Compound	Space group	Theory	Result
ordered ZnTe₀.₈Se₀.₂	P3m1	r2SCAN+rVV10	rms displacement of Zn along c at 298 K 0.121 Å; u_rms,⊥c(Zn, 298 K) 0.125 Å; rms displacement of Te along c at 298 K 0.103 Å; u_rms,⊥c(Te, 298 K) 0.110 Å; rms displacement of Se along c at 298 K 0.100 Å; u_rms,⊥c(Se, 298 K) 0.104 Å
Al₂Se₂Te₂Zn	C2	r2SCAN+rVV10	RMS atomic displacement (Te, a axis, 298 K) 0.102 Å; root-mean-square displacement of tellurium atoms along b at 298 K 0.107 Å; rms displacement of Te along c at 298 K 0.100 Å; RMS atomic displacement (Se, a axis, 298 K) 0.098 Å; root-mean-square displacement of selenium atoms along b at 298 K 0.104 Å; rms displacement of Se along c at 298 K 0.107 Å
AgAs₃Sn₂	Cc	r2SCAN+rVV10	RMS atomic displacement (As, a axis, 298 K) 0.115 Å; root-mean-square displacement of arsenic atoms along b at 298 K 0.114 Å; rms displacement of As along c at 298 K 0.119 Å
Bi2MgSnO6	R3	DFT-r2SCAN	rms displacement of O along c at 298 K 0.086 Å; u_rms,⊥c(O, 298 K) 0.089 Å
Cu₂Se₃SiTeZn	Cm	DFT-r2SCAN	RMS atomic displacement (Si, a axis, 298 K) 0.089 Å; root-mean-square displacement of silicon atoms along b at 298 K 0.092 Å; rms displacement of Si along c at 298 K 0.089 Å; RMS atomic displacement (Te, a axis, 298 K) 0.092 Å; root-mean-square displacement of tellurium atoms along b at 298 K 0.101 Å; rms displacement of Te along c at 298 K 0.098 Å
MgO₆TaV₂	P1	r2SCAN+U	RMS atomic displacement (V, a axis, 298 K) 0.062 Å; root-mean-square displacement of vanadium atoms along b at 298 K 0.062 Å; rms displacement of V along c at 298 K 0.062 Å; RMS atomic displacement (O, a axis, 298 K) 0.070 Å; root-mean-square displacement of oxygen atoms along b at 298 K 0.070 Å; rms displacement of O along c at 298 K 0.072 Å
serrabrancaite (MnPO₄·H₂O)	-	r2SCAN+U	RMS atomic displacement (P, a axis, 298 K) 0.065 Å; root-mean-square displacement of phosphorus atoms along b at 298 K 0.067 Å; rms displacement of P along c at 298 K 0.070 Å; RMS atomic displacement (O, a axis, 298 K) 0.085 Å; root-mean-square displacement of oxygen atoms along b at 298 K 0.095 Å; rms displacement of O along c at 298 K 0.098 Å
B₃O₆Sb	C2	DFT-r2SCAN	RMS atomic displacement (Sb, a axis, 298 K) 0.075 Å; root-mean-square displacement of antimony atoms along b at 298 K 0.078 Å; rms displacement of Sb along c at 298 K 0.085 Å; RMS atomic displacement (B, a axis, 298 K) 0.071 Å; root-mean-square displacement of boron atoms along b at 298 K 0.092 Å; rms displacement of B along c at 298 K 0.072 Å
MnS₂Zn	P3m1	DFT-r2SCAN	rms displacement of Zn along c at 298 K 0.113 Å; u_rms,⊥c(Zn, 298 K) 0.109 Å; rms displacement of Mn along c at 298 K 0.108 Å; u_rms,⊥c(Mn, 298 K) 0.118 Å; rms displacement of S along c at 298 K 0.100 Å; u_rms,⊥c(S, 298 K) 0.104 Å
Ag₂MgSSe₃Si	Cm	DFT-r2SCAN	RMS atomic displacement (Ag, a axis, 298 K) 0.210 Å; root-mean-square displacement of silver atoms along b at 298 K 0.207 Å; rms displacement of Ag along c at 298 K 0.178 Å; RMS atomic displacement (Mg, a axis, 298 K) 0.130 Å; root-mean-square displacement of magnesium atoms along b at 298 K 0.132 Å; rms displacement of Mg along c at 298 K 0.147 Å
KNiP3O9	R3	r2SCAN+U	rms displacement of O along c at 298 K 0.095 Å; u_rms,⊥c(O, 298 K) 0.104 Å
α-silver vanadium trioxide	C2/c	DFT-r2SCAN	RMS atomic displacement (O, a axis, 298 K) 0.167 Å; root-mean-square displacement of oxygen atoms along b at 298 K 0.174 Å; rms displacement of O along c at 298 K 0.148 Å
Cu2HgSiSe3S	Cm	DFT-r2SCAN	RMS atomic displacement (Si, a axis, 298 K) 0.091 Å; root-mean-square displacement of silicon atoms along b at 298 K 0.090 Å; rms displacement of Si along c at 298 K 0.090 Å; RMS atomic displacement (Se, a axis, 298 K) 0.105 Å; root-mean-square displacement of selenium atoms along b at 298 K 0.099 Å; rms displacement of Se along c at 298 K 0.106 Å
Nb3O7F	Cm	DFT-r2SCAN	RMS atomic displacement (Nb, a axis, 298 K) 0.054 Å; root-mean-square displacement of niobium atoms along b at 298 K 0.060 Å; rms displacement of Nb along c at 298 K 0.054 Å; RMS atomic displacement (O, a axis, 298 K) 0.084 Å; root-mean-square displacement of oxygen atoms along b at 298 K 0.089 Å; rms displacement of O along c at 298 K 0.087 Å
Mg2ZnRuO6	R3	DFT-r2SCAN	rms displacement of Mg along c at 298 K 0.081 Å; u_rms,⊥c(Mg, 298 K) 0.077 Å; rms displacement of Zn along c at 298 K 0.102 Å; u_rms,⊥c(Zn, 298 K) 0.079 Å; rms displacement of Ru along c at 298 K 0.062 Å; u_rms,⊥c(Ru, 298 K) 0.061 Å
MgMoTeO6	P21212	r2SCAN+rVV10	RMS atomic displacement (Mg, a axis, 298 K) 0.081 Å; root-mean-square displacement of magnesium atoms along b at 298 K 0.086 Å; rms displacement of Mg along c at 298 K 0.088 Å; RMS atomic displacement (Mo, a axis, 298 K) 0.072 Å; root-mean-square displacement of molybdenum atoms along b at 298 K 0.086 Å; rms displacement of Mo along c at 298 K 0.086 Å
CuMnRbTe₂	I-4m2	r2SCAN+rVV10	rms displacement of Rb along c at 298 K 0.163 Å; u_rms,⊥c(Rb, 298 K) 0.144 Å; rms displacement of Cu along c at 298 K 0.161 Å; u_rms,⊥c(Cu, 298 K) 0.152 Å; rms displacement of Mn along c at 298 K 0.128 Å; u_rms,⊥c(Mn, 298 K) 0.123 Å
CaCuIrO₅	P1	DFT-r2SCAN	RMS atomic displacement (Ca, a axis, 298 K) 0.084 Å; root-mean-square displacement of calcium atoms along b at 298 K 0.088 Å; rms displacement of Ca along c at 298 K 0.109 Å; RMS atomic displacement (Cu, a axis, 298 K) 0.090 Å; root-mean-square displacement of copper atoms along b at 298 K 0.080 Å; rms displacement of Cu along c at 298 K 0.081 Å
Ag₂SiTe₃	Cc	r2SCAN+rVV10	RMS atomic displacement (Te, a axis, 298 K) 0.147 Å; root-mean-square displacement of tellurium atoms along b at 298 K 0.139 Å; rms displacement of Te along c at 298 K 0.157 Å
FeNbO3F	P21/m	r2SCAN+U	RMS atomic displacement (O, a axis, 298 K) 0.098 Å; root-mean-square displacement of oxygen atoms along b at 298 K 0.095 Å; rms displacement of O along c at 298 K 0.081 Å; RMS atomic displacement (F, a axis, 298 K) 0.078 Å; root-mean-square displacement of fluorine atoms along b at 298 K 0.102 Å; rms displacement of F along c at 298 K 0.111 Å
AsBaO₆Rh	P312	DFT-r2SCAN	rms displacement of Ba along c at 298 K 0.077 Å; u_rms,⊥c(Ba, 298 K) 0.101 Å; rms displacement of Rh along c at 298 K 0.077 Å; u_rms,⊥c(Rh, 298 K) 0.062 Å; rms displacement of As along c at 298 K 0.080 Å; u_rms,⊥c(As, 298 K) 0.064 Å
Hg₂S₃Zn	Cmc2₁	DFT-r2SCAN	RMS atomic displacement (S, a axis, 298 K) 0.118 Å; root-mean-square displacement of sulfur atoms along b at 298 K 0.118 Å; rms displacement of S along c at 298 K 0.119 Å
Ba₂GaScSe₅	Cmc2₁	r2SCAN+rVV10	RMS atomic displacement (Ba, a axis, 298 K) 0.090 Å; root-mean-square displacement of barium atoms along b at 298 K 0.116 Å; rms displacement of Ba along c at 298 K 0.112 Å; RMS atomic displacement (Sc, a axis, 298 K) 0.093 Å; root-mean-square displacement of scandium atoms along b at 298 K 0.103 Å; rms displacement of Sc along c at 298 K 0.101 Å
Cu₂HgSeSiTe₃	Cm	r2SCAN+rVV10	RMS atomic displacement (Se, a axis, 298 K) 0.104 Å; root-mean-square displacement of selenium atoms along b at 298 K 0.109 Å; rms displacement of Se along c at 298 K 0.097 Å
palladium(IV) fluoride	Fdd2	DFT-r2SCAN	RMS atomic displacement (Pd, a axis, 298 K) 0.082 Å; root-mean-square displacement of palladium atoms along b at 298 K 0.080 Å; rms displacement of Pd along c at 298 K 0.096 Å; RMS atomic displacement (F, a axis, 298 K) 0.126 Å; root-mean-square displacement of fluorine atoms along b at 298 K 0.123 Å; rms displacement of F along c at 298 K 0.118 Å
POF	P21	r2SCAN+rVV10	RMS atomic displacement (F, a axis, 298 K) 0.212 Å; root-mean-square displacement of fluorine atoms along b at 298 K 0.190 Å; rms displacement of F along c at 298 K 0.223 Å
CuIrNi₂O₆	R3	r2SCAN+U	rms displacement of O along c at 298 K 0.076 Å; u_rms,⊥c(O, 298 K) 0.071 Å
Ag₂CuO₄P	P1	DFT-r2SCAN	RMS atomic displacement (Ag, a axis, 298 K) 0.128 Å; root-mean-square displacement of silver atoms along b at 298 K 0.134 Å; rms displacement of Ag along c at 298 K 0.137 Å; RMS atomic displacement (Cu, a axis, 298 K) 0.107 Å; root-mean-square displacement of copper atoms along b at 298 K 0.110 Å; rms displacement of Cu along c at 298 K 0.121 Å
HgKSnTe₄Tl	I222	r2SCAN+rVV10	RMS atomic displacement (Te, a axis, 298 K) 0.134 Å; root-mean-square displacement of tellurium atoms along b at 298 K 0.127 Å; rms displacement of Te along c at 298 K 0.126 Å
GaInS₃SeZn	P1	DFT-r2SCAN	RMS atomic displacement (Zn, a axis, 298 K) 0.110 Å; root-mean-square displacement of zinc atoms along b at 298 K 0.112 Å; rms displacement of Zn along c at 298 K 0.112 Å; RMS atomic displacement (In, a axis, 298 K) 0.102 Å; root-mean-square displacement of indium atoms along b at 298 K 0.101 Å; rms displacement of In along c at 298 K 0.107 Å
GdMoO4Cl	C2/m	DFT-r2SCAN	RMS atomic displacement (O, a axis, 298 K) 0.117 Å; root-mean-square displacement of oxygen atoms along b at 298 K 0.137 Å; rms displacement of O along c at 298 K 0.119 Å; RMS atomic displacement (Cl, a axis, 298 K) 0.098 Å; root-mean-square displacement of chlorine atoms along b at 298 K 0.199 Å; rms displacement of Cl along c at 298 K 0.102 Å
C₅H₉N₂O₈Tm	C222₁	r2SCAN+rVV10	RMS atomic displacement (N, a axis, 298 K) 0.172 Å; root-mean-square displacement of nitrogen atoms along b at 298 K 0.213 Å; rms displacement of N along c at 298 K 0.190 Å; RMS atomic displacement (H, a axis, 298 K) 0.298 Å; root-mean-square displacement of hydrogen atoms along b at 298 K 0.236 Å; rms displacement of H along c at 298 K 0.276 Å